With DFT-r2SCAN, we obtain for rhombohedral Hf₄N₃ in #166 a shear elastic modulus of 151 GPa and a modulus of elasticity in tension of 374 GPa.
Calculations on tetragonal TlBaAg₂Te₄ in #107 with r²SCAN+rVV10 yield a shear elastic modulus of 17 GPa and a modulus of elasticity in tension of 44 GPa.
Calculations on rhombohedral Sc₂VAl₃ in #166 with DFT-PBEsol yield a shear elastic modulus of 73 GPa and a modulus of elasticity in tension of 175 GPa.
Calculations on Na3AlTe3 in P21/c with r²SCAN+rVV10 yield a shear elastic modulus of 8 GPa and a modulus of elasticity in tension of 22 GPa.
Calculations on Cu2CdSnTe2S2 in Fmm2 with DFT-r2SCAN yield a shear elastic modulus of 22 GPa and a modulus of elasticity in tension of 58 GPa.
Calculations on hexagonal Ti₂Ge in #189 with DFT-PBEsol yield a shear elastic modulus of 80 GPa and a modulus of elasticity in tension of 203 GPa.
Calculations on cubic Nb₆PtCu in #200 with DFT-r2SCAN yield a shear elastic modulus of 83 GPa and a modulus of elasticity in tension of 218 GPa.
Calculations on tetragonal IrTaO₄ in #109 with DFT-r2SCAN yield a shear elastic modulus of 87 GPa and a modulus of elasticity in tension of 236 GPa.
Calculations on trigonal Cr₂UO₆ in #162 with r²SCAN+U yield a shear elastic modulus of 88 GPa and a modulus of elasticity in tension of 234 GPa.
Calculations on triclinic MnGa₁₄AlO₂₄ in #1 with DFT-r2SCAN yield a shear elastic modulus of 71 GPa and a modulus of elasticity in tension of 188 GPa.
Calculations on tetragonal ordered Mg₀.₅Cd₀.₅O in #122 with DFT-r2SCAN yield a shear elastic modulus of 32 GPa and a modulus of elasticity in tension of 87 GPa.
With r²SCAN+rVV10, we obtain for monoclinic Ag₈CuCd₃Sn₄Se₁₂S₄ in #8 a shear elastic modulus of 12 GPa and a modulus of elasticity in tension of 33 GPa.
With DFT-r2SCAN, we obtain for tetragonal Nb₂RuB₂ in #128 a shear elastic modulus of 161 GPa and a modulus of elasticity in tension of 406 GPa.
Calculations on hexagonal ZrIrSn in #189 with DFT-r2SCAN yield a shear elastic modulus of 69 GPa and a modulus of elasticity in tension of 183 GPa.
Calculations on monoclinic Cu₂ZnGeTe₂S₂ in #5 with r²SCAN+rVV10 yield a shear elastic modulus of 31 GPa and a modulus of elasticity in tension of 81 GPa.
With DFT-r2SCAN, we obtain for orthorhombic YInN₂ in #51 a shear elastic modulus of 50 GPa and a modulus of elasticity in tension of 134 GPa.
With DFT-r2SCAN, we obtain for orthorhombic ThNi in #62 a shear elastic modulus of 18 GPa and a modulus of elasticity in tension of 51 GPa.
Calculations on tetragonal NiZnGa₄ in #140 with DFT-PBEsol yield a shear elastic modulus of 41 GPa and a modulus of elasticity in tension of 109 GPa.
With DFT-r2SCAN, we obtain for orthorhombic ScHfGe₄ in #38 a shear elastic modulus of 72 GPa and a modulus of elasticity in tension of 175 GPa.
With DFT-PBEsol, we obtain for rhombohedral Fe₃Sn₂ in #166 a shear elastic modulus of 65 GPa and a modulus of elasticity in tension of 164 GPa.
Calculations on orthorhombic Y₃SiN₂ in #59 with r²SCAN+rVV10 yield a shear elastic modulus of 72 GPa and a modulus of elasticity in tension of 180 GPa.
Calculations on hexagonal BaPt₃Au₂ in #191 with DFT-r2SCAN yield a shear elastic modulus of 54 GPa and a modulus of elasticity in tension of 144 GPa.
With DFT-r2SCAN, we obtain for SrAu2As4 in Fddd a shear elastic modulus of 12 GPa and a modulus of elasticity in tension of 32 GPa.
With DFT-r2SCAN, we obtain for rhombohedral Pd₄Zn in #166 a shear elastic modulus of 58 GPa and a modulus of elasticity in tension of 155 GPa.